Calculations on the reaction Al(acac)2* + F* + Sn(acac)2(g) → Al(acac)3* + SnF(acac)(g) at a top Al atom (originally bonded to 2 O and 2 F) on amorphous Al₂O₃ surface with an F coverage of 7.2 nm⁻² (1.11 nm² slab cell) with ωB97M-V//r2SCAN+rVV10 (remark: not checked against measurements; a state may be metastable; crowded by its periodic images; one patch of a glass that a learned potential made; the surface is metastable, as it has a lower form) yield a reaction energy of the ligand's uptake of 0.29 eV. With PBE0-D3(BJ)//ωB97X-D3(BJ), we obtain for the gas-phase dissociative ionization e⁻ + SnCl3(NMe2) → SnCl2(NMe2)⁺ + Cl + 2 e⁻ (remark: not checked against measurements) a thermochemical threshold energy at 0 K of 11.20 eV. With r2SCAN+rVV10, we obtain for a full inhibitor layer of butyltrihydroxysilane (bound by Si(nBu)(OH)3 → SiC4H11O3* + ½ H2) on clean molybdenum (110) surface (supercell area 1.54 nm², surface density 5.2 molecules per nm²) (remark: its electronic state is in doubt; some protons have moved) a mean length of the O-Mo bonds to the surface of 2.24 Å, a mean Bader charge of a molecule's largest adsorbed fragment of -0.69 e and a change in the cell's dipole moment from the uninhibited surface (positive if its positive end points outward) of 1.86 e Å. Calculations on the reaction MoF₆* + Si* → MoF₅* + SiF* on Si-terminated tetragonal MoSi₂(112) with r2SCAN+rVV10//rev-vdW-DF2 (remark: the same calculation in rev-vdW-DF2 missed its lab check; the surface itself rearranges; a lower path, on which other bonds change too, may exist; only an estimate, as no saddle converged) yield an activation barrier from the separately adsorbed reactants of 2.71 eV. Calculations on a C atom (bonded to H and 2 C; one of 2 alike) of intact adsorbed Pt(MeCp)Me3 on bare Si(100), with buckled dimers (p(2×2)) (coverage 0.85 per nm²) with PBEsol ΔSCF on r2SCAN+rVV10 geometries (remark: its lab check passed, but had no case like this; partly dissociated, with a bond stretched by over 18%; at best metastable, as a reacted form is lower; less sure, as electrons probably drifted into a level that the hole pulls down) yield a core-level C 1s binding energy (from the vacuum level of the adsorbate-free surface, calibrated to one measured line) of 288.99 eV. Calculations on the reaction La-O + NH3 → La-NH2 + H-O of one molecule with one La-O bond in amorphous-phase LaAlO₃ (at one 2.37 Å bond picked for a low product, with the attacked La bonded to 6 O, and the leaving O to 4 La at angles of 96°, 115° and 138° to the bond) with PBE0-D3(BJ) on r2SCAN+rVV10 geometries (remark: the same calculation in r2SCAN+rVV10 missed its lab check on reaction energies; a learned potential made the glass; other bonds change too; the search is unsure in glasses with a metal; the attacked bond doesn't fully break) yield a reaction energy (from the free gas and the empty glass, negative if favourable) of -0.88 eV. Calculations on the (11-24)[1-100] symmetric tilt grain boundary in hcp Hf with LAK + Landauer transport (remark: the same calculation in r2SCAN missed its lab check; may include another fault beside the boundary; a lower structure may exist; may depend on the cell's size; the boundary is a wide layer) yield a specific resistance of 3.73 fΩ m², a mean electron reflection probability of 66.8 % and a Landauer conductance per area of 0.1790 ×10¹⁵ S/m². With CCSD(T)//ωB97X-D3(BJ), we obtain for the dissociative attachment process e + BF₂Br → F⁻ + BFBr in the gas phase (remark: not checked against measurements) a thermochemical threshold energy at 0 K of 3.83 eV.